Calculations on Te on C's site in 4H-SiC (space group P63mc) (4H polytype, quasi-cubic (k) C site, charge +2, no free-carrier scattering, 1e20 defects/cm³, averaged over directions) with r²SCAN + T-matrix and Boltzmann transport (remark: this method missed its lab check on dopants that give free carriers) yield a phonon thermal conductivity at 300 K with the defect's mass mismatch but unchanged force constants of 152 W m⁻¹ K⁻¹. Calculations on a Hf_{Si} center in zincblende Ge0.5Si0.5 (space group F-43m) (ordered host, 1×10²⁰ defects per cm³ in charge state 0) with r²SCAN + T-matrix and Boltzmann transport (remark: this method missed its lab check; the real, disordered material conducts heat much less well) yield a phonon thermal conductivity at 300 K with the defect's mass mismatch but unchanged force constants of 43.5 W m⁻¹ K⁻¹ and a phonon thermal conductivity at 300 K with defect-induced force-constant changes but no mass difference of 40.7 W m⁻¹ K⁻¹. Calculations on a La_{B} center in c-BN (neutral charge state) with HSE06 (partly with r²SCAN force constants) + T-matrix and Boltzmann transport (remark: the same calculation in r2SCAN missed its lab check; from a small supercell, whose images affect the defect strongly) yield a lattice thermal conductivity κ_L (300 K, 1e17 defects/cm³) of 897 W m⁻¹ K⁻¹, a κ_ph (T = 300 K, n_def = 1 × 10¹⁸ cm⁻³) of 852 W m⁻¹ K⁻¹, a lattice thermal conductivity at 300 K for a defect concentration of 1 × 10¹⁹ cm⁻³ of 660 W m⁻¹ K⁻¹, a lattice contribution to the thermal conductivity at 300 K with 1 × 10²⁰ defects per cm³ of 265 W m⁻¹ K⁻¹ and a lattice thermal conductivity (LTC) with 1 × 10^21 defects/cm^3 at T = 300 K of 60.4 W m⁻¹ K⁻¹. With PBEsol (partly with r²SCAN force constants) + T-matrix and Boltzmann transport, we obtain for an As_{B} center in zincblende BP (space group F-43m) (neutral charge state) (remark: the same calculation in r2SCAN missed its lab check; rough, as its electronic state depends on the k-points) a lattice thermal conductivity κ_L (300 K, 1e17 defects/cm³) of 489 W m⁻¹ K⁻¹, a κ_ph (T = 300 K, n_def = 1 × 10¹⁸ cm⁻³) of 455 W m⁻¹ K⁻¹, a lattice thermal conductivity at 300 K for a defect concentration of 1 × 10¹⁹ cm⁻³ of 330 W m⁻¹ K⁻¹ and a lattice contribution to the thermal conductivity at 300 K with 1 × 10²⁰ defects per cm³ of 139 W m⁻¹ K⁻¹. With r²SCAN + T-matrix and Boltzmann transport, we obtain for a Cu_{C} center in cubic C (space group Fd-3m) (charge state -1, 2 unpaired electrons, free-carrier scattering neglected) (remark: this method missed its lab check on dopants that give free carriers; leaves out scattering by the defect's spin or reorientation; rough, as its spin state depends on the k-points) a lattice thermal conductivity κ_L (300 K, 1e17 defects/cm³) of 2300 W m⁻¹ K⁻¹, a κ_ph (T = 300 K, n_def = 1 × 10¹⁸ cm⁻³) of 2060 W m⁻¹ K⁻¹, a lattice thermal conductivity at 300 K for a defect concentration of 1 × 10¹⁹ cm⁻³ of 1290 W m⁻¹ K⁻¹ and a lattice contribution to the thermal conductivity at 300 K with 1 × 10²⁰ defects per cm³ of 425 W m⁻¹ K⁻¹. Calculations on a Co_{Si} center in diamond cubic Si (space group Fd-3m) (defects of charge +1, ignoring scattering from mobile carriers) with PBEsol (partly with r²SCAN force constants) + T-matrix and Boltzmann transport (remark: the same calculation in r2SCAN missed its lab check on dopants that give free carriers; from a small supercell, whose images affect the defect strongly; sensitive to a small gap between the defect's levels) yield a lattice thermal conductivity κ_L (300 K, 1e17 defects/cm³) of 131 W m⁻¹ K⁻¹, a κ_ph (T = 300 K, n_def = 1 × 10¹⁸ cm⁻³) of 129 W m⁻¹ K⁻¹, a lattice thermal conductivity at 300 K for a defect concentration of 1 × 10¹⁹ cm⁻³ of 115 W m⁻¹ K⁻¹, a lattice contribution to the thermal conductivity at 300 K with 1 × 10²⁰ defects per cm³ of 74.1 W m⁻¹ K⁻¹ and a lattice thermal conductivity (LTC) with 1 × 10^21 defects/cm^3 at T = 300 K of 31.2 W m⁻¹ K⁻¹. Calculations on C on Ga's site in zinc-blende GaAs (space group F-43m) (charge -1, no free-carrier scattering, 1e20 defects/cm³) with HSE06 (partly with r²SCAN force constants) + T-matrix and Boltzmann transport (remark: the same calculation in r2SCAN missed its lab check on dopants that give free carriers; from a small supercell, whose images affect the defect strongly; the force constants are rough) yield a phonon thermal conductivity at 300 K with the defect's mass mismatch but unchanged force constants of 38.2 W m⁻¹ K⁻¹. Calculations on a Cu_{Ga} center in β-Ga2O3 (octahedral Ga site, neutral charge state, 2 unpaired electrons, defect concentration 1 × 10²⁰ cm⁻³, directionally averaged) with r²SCAN + T-matrix and Boltzmann transport (remark: this method missed its lab check; leaves out scattering by the defect's spin or reorientation) yield a phonon thermal conductivity at 300 K with mean free paths limited to 20 nm by boundary scattering of 6.00 W m⁻¹ K⁻¹, a phonon thermal conductivity at 300 K with mean free paths limited to 100 nm by boundary scattering of 9.91 W m⁻¹ K⁻¹ and a phonon thermal conductivity at 300 K with mean free paths limited to 1000 nm by boundary scattering of 15.1 W m⁻¹ K⁻¹. Calculations on a Mo_{Al} center in w-AlN (charge state +1, 2 unpaired electrons, free-carrier scattering neglected, defect concentration 1 × 10²⁰ cm⁻³, directionally averaged) with PBEsol (partly with r²SCAN force constants) + T-matrix and Boltzmann transport (remark: the same calculation in r2SCAN missed its lab check on dopants that give free carriers; the defect's scattering is probably a little low; leaves out scattering by the defect's spin or reorientation) yield a phonon thermal conductivity at 300 K with defect-induced force-constant changes but no mass difference of 193 W m⁻¹ K⁻¹. Calculations on an As_{O} center in corundum (Al2O3) (orientationally averaged, +5 charge state, As displaced on relaxation into an interstitial–vacancy-like pair, without phonon–carrier scattering) with PBEsol (partly with r²SCAN force constants) + T-matrix and Boltzmann transport (remark: the same calculation in r2SCAN missed its lab check on dopants that give free carriers; the defect's scattering is probably a little low; rough, as it's largely extrapolated to long waves; rough, as an atom is too loosely held to be harmonic) yield a lattice thermal conductivity (LTC) with 1 × 10^21 defects/cm^3 at T = 300 K of 6.57 W m⁻¹ K⁻¹. With HSE06 (partly with r²SCAN force constants) + T-matrix and Boltzmann transport, we obtain for a Zn_{i} center in β-Si3N4 (charge state +2, free-carrier scattering neglected, defect concentration 1 × 10²⁰ cm⁻³) (remark: the same calculation in r2SCAN missed its lab check on dopants that give free carriers; the defect's scattering is probably a little low; this method makes the pure crystal's conductivity far too high; rough, as an atom is too loosely held to be harmonic) a κ_lat perpendicular to c at 300 K of 91.1 W m⁻¹ K⁻¹ and a phonon thermal conductivity parallel to the c-axis at T = 300 K of 202 W m⁻¹ K⁻¹. With HSE06 (partly with r²SCAN force constants) + T-matrix and Boltzmann transport, we obtain for Ge on Ga's site in ZnInGaO4 (space group R3m) (ordered model, charge +1, no free-carrier scattering, 1e20 defects/cm³, averaged over directions) (remark: the same calculation in r2SCAN missed its lab check on dopants that give free carriers; the defect's scattering is probably a little low; the real, disordered material conducts heat much less well) a phonon thermal conductivity at 300 K with defect-induced force-constant changes but no mass difference of 24.9 W m⁻¹ K⁻¹. Calculations on an O_{i} center in cubic AlSb (space group F-43m) (defects of charge -2, ignoring scattering from mobile carriers) with HSE06 (partly with r²SCAN force constants) + T-matrix and Boltzmann transport (remark: the same calculation in r2SCAN missed its lab check on dopants that give free carriers; the defect's scattering is probably a little low) yield a lattice thermal conductivity κ_L (300 K, 1e17 defects/cm³) of 68.1 W m⁻¹ K⁻¹, a κ_ph (T = 300 K, n_def = 1 × 10¹⁸ cm⁻³) of 64.4 W m⁻¹ K⁻¹, a lattice thermal conductivity at 300 K for a defect concentration of 1 × 10¹⁹ cm⁻³ of 46.0 W m⁻¹ K⁻¹, a lattice contribution to the thermal conductivity at 300 K with 1 × 10²⁰ defects per cm³ of 19.7 W m⁻¹ K⁻¹ and a lattice thermal conductivity (LTC) with 1 × 10^21 defects/cm^3 at T = 300 K of 7.12 W m⁻¹ K⁻¹. With HSE06 (partly with r²SCAN force constants) + T-matrix and Boltzmann transport, we obtain for a P_{i} center in periclase (MgO) (charge state +3, free-carrier scattering neglected, defect concentration 1 × 10²⁰ cm⁻³) (remark: the same calculation in r2SCAN missed its lab check on dopants that give free carriers; the defect's scattering is probably a little low) a lattice thermal conductivity at 300 K with defect scattering from force-constant changes only (defect mass neglected) of 31.3 W m⁻¹ K⁻¹. With PBEsol (partly with r²SCAN force constants) + T-matrix and Boltzmann transport, we obtain for an O_{N} center in wurtzite InN (space group P6_3mc) (charge state +1, free-carrier scattering neglected, defect concentration 1 × 10²⁰ cm⁻³, directionally averaged) (remark: the same calculation in r2SCAN missed its lab check on dopants that give free carriers; the defect's scattering is probably a little low; the host's gap nearly or wholly closes in this functional) a phonon thermal conductivity at 300 K with defect-induced force-constant changes but no mass difference of 93.5 W m⁻¹ K⁻¹. With HSE06 (partly with r²SCAN force constants) + T-matrix and Boltzmann transport, we obtain for a B_{N} center in wurtzite GaN (space group P6_3mc) (orientationally averaged, +4 charge state, B displaced on relaxation into an interstitial–vacancy-like pair, without phonon–carrier scattering) (remark: the same calculation in r2SCAN missed its lab check on dopants that give free carriers; the defect's scattering is probably a little low; from a small supercell, whose images affect the defect strongly; the force constants are rough) a lattice thermal conductivity κ_L (300 K, 1e17 defects/cm³) of 236 W m⁻¹ K⁻¹, a κ_ph (T = 300 K, n_def = 1 × 10¹⁸ cm⁻³) of 215 W m⁻¹ K⁻¹, a lattice thermal conductivity at 300 K for a defect concentration of 1 × 10¹⁹ cm⁻³ of 141 W m⁻¹ K⁻¹ and a lattice contribution to the thermal conductivity at 300 K with 1 × 10²⁰ defects per cm³ of 55.6 W m⁻¹ K⁻¹.